Computed values

LaPdSn2 (Cmcm) by HSE12+SOC → computed band gap 0.00 eV
Sc4CSeS (Imma, No. 74) by PBEsol → density of states within about 0.4 eV of the Fermi level 0.584 states/eV per atom
HfTiAu8Zn6 (Cmmm), -1.2% uniaxial strain along [100] by r2SCAN → density of states within about 0.4 eV of the Fermi level 0.429 states/eV per atom, energy relative to the unstrained cell 0.369 meV/atom, uniaxial stress, positive in tension -0.254 GPa
indium vanadium copper oxide (InV4Cu3O12) (Im-3, No. 204) by PBEsol → formation energy -1.77 eV/atom
PNO2F6 (C2/m, No. 12), +2% biaxial strain parallel to (001) by r2SCAN → computed band gap 3.91 eV
Ba2Sr2TiGeS8 (Pm, No. 6) by HSE06 → mean distance from the Ti site to its 4 nearest neighbours 2.237 Å
Li2CdSiS3Te (Cm, No. 8) by HSE06 → computed band gap 2.65 eV
indium aluminum selenide (InAlSe2) (I-42d, No. 122), at 2 gigapascals by HSE06 → volume 26.1 Å³/atom